First-principles data

PBEsol run on Ru1 Sn2 (I4/mcm, #140), -1% biaxial strain parallel to (110) finished: density of states N(E) averaged over approximately EF ± 0.2 eV = 0.670 states/eV per atom, strain energy = 3.249 meV/atom, average in-plane stress (tensile positive) = -2.720 GPa
r2SCAN run on Al4 Ti1 (R-3m, #166) finished: atomic volume = 16.3 Å^3/atom
GFN1-xTB (tight binding) run on C1 Ge4 Si3 (Pm, #6) (remark: doubtful: it relaxed to a cell whose proportions differ from the given one's by over 8%; without LO-TO splitting) finished: ω_max(Γ) = 646 cm⁻¹
LDA run on Br2 Fr1 Na2 O1 Rb1 (I4mm, #107) (remark: doubtful) finished: orientationally averaged effective hole mass (harmonic average) = 1.291 m_0
PET-OMAD-S (machine-learned potential) run on HgTlAlSeTe3 (P1) (remark: without LO-TO splitting) finished: ω_max(Γ) = 335 cm⁻¹
LDA (VWN) run on Mo4 Nb5 Ta3 (I4/mmm, #139) (remark: doubtful: it includes the strain energy of another functional's geometry) finished: enthalpy of mixing ΔH_mix from the P4/mmm end members Ta2Mo and Nb2Mo = 3.290 meV/atom
r2SCAN run on In3 Ru1 (P42/mnm, #136), shear strain of +2.4% between the [001] and [110] directions finished: average nearest-neighbor distance = 2.669 Å, distance from ruthenium to the closest atom in its first coordination shell = 2.652 Å, d_max from Ru to its first coordination shell = 3.099 Å
PBEsol+DMFT run on Mo2 Nb1 Ta3 W6 (Immm, #71) finished: largest local d moment surviving at long times in the paramagnet = 0.085 μ_B, max. instantaneous d moment = 1.713 μ_B, quasiparticle mass enhancement factor m*/mb = 1.018
r2SCAN run on AgPt (P4/nmm), 4 + 4 superlattice finished: electron-phonon resistivity at 300 K = 12.0 μΩ-cm
GFN1-xTB (tight binding) run on Al1 Ga3 N4 (I-42m, #121), (001)-plane biaxial strain: +2.4%, cell clamped out of plane finished: strain energy = 9.537 meV/atom, average in-plane stress (tensile positive) = 4.724 GPa
vdW-DF3-opt1 run on Hg1 Mg5 S2 Se2 Te2 (P1, #1) finished: atomic volume = 27.5 Å^3/atom
PET-OMat-S (machine-learned potential) run on Ag1 Au2 In2 Pd1 (P-4m2, #115) finished: C11 = 73.71 GPa, C12 = 83.23 GPa, C13 = 73.74 GPa, C33 = 93.73 GPa, C44 = 18.31 GPa